MgCdZnO3 in No. 156 was studied in MACE-MPA-0 (machine-learned potential) (remark: without LO-TO splitting), where its highest phonon wavenumber at q = 0 (without LO–TO splitting) equals 563 cm^-1.
Within DFT (PBEsol), YZn2Al2 in No. 139 (remark: without LO-TO splitting) is found to have a highest phonon wavenumber at q = 0 (without LO–TO splitting) of 305 cm^-1.
Mg2Ge in Pnma was studied in DFT (PBEsol) (remark: without LO-TO splitting), where its highest phonon wavenumber at q = 0 (without LO–TO splitting) equals 291 cm^-1.
Hg2Cd3SSe4 in Imm2 was studied in Stillinger-Weber (force field) (remark: without LO-TO splitting), where its highest phonon wavenumber at q = 0 (without LO–TO splitting) equals 355 cm^-1.
Within EAM (force field), WMo2Al in No. 131 (remark: without LO-TO splitting) is found to have a highest phonon wavenumber at q = 0 (without LO–TO splitting) of 330 cm^-1.
Sr2SBr2 in No. 166 was studied in r2SCAN+D3(BJ) (remark: without LO-TO splitting), where its highest phonon wavenumber at q = 0 (without LO–TO splitting) equals 233 cm^-1.
Ag5H3F2 in No. 12 was studied in DFT (PBEsol) (remark: without LO-TO splitting), where its highest phonon wavenumber at q = 0 (without LO–TO splitting) equals 813 cm^-1.
La3Sb2Te in P-3m1 was studied in SevenNet-0 (machine-learned potential) (remark: without LO-TO splitting), where its highest phonon wavenumber at q = 0 (without LO–TO splitting) equals 131 cm^-1.